BH3* → BH2* + H* on Ru(0001) precovered with 1.3 hfac nm⁻², 1.59 nm² cell, hfac: hexafluoroacetylacetonate
functional: RPBE//rev-vdW-DF2
E_TS − E_IS, with the adsorbed reactant as initial state: 0.34 eV
reverse activation barrier from the separately adsorbed products: 0.19 eV